First-principles data

Q: What does PBE0-D3(BJ)/SMD//B3LYP-D4 give for Si-N bond scission by aqueous H3PO4 in Si(NH2)2(OH)-NHSiH3 (a model cluster for Si3N4) (4 additional explicit water molecules, 1 M etchant, associative mechanism) (remark: this method missed its lab check; the change with temperature is unreliable; probably overstates the barrier, as another protonated group would leave first; ωB97M-V's Si-N barriers are far below those from measured etch rates)?
A: The common logarithm of the transition-state theory (TST) rate per bond per second in 1 molar etchant at 80 °C is 7.5 and the common logarithm of the transition-state theory (TST) rate per bond per second in 1 molar etchant at 160 °C is 8.5.

Task: estimate the HISS result for a vacancy on the O sublattice complexed with Ga-site Li in β-gallium(III) oxide (CN(Ga site) = 4 O at 1.84 Å on average, CN(O site) = 3 Ga at 1.91 Å on average, total moment 2 μ_B in the +2 charge state and 1 μ_B in the +1 charge state) (remark: such values missed their lab check).
Answer: 0 K emission peak width (FWHM) for capture of a CBM electron by the +2 charge state 0.62 eV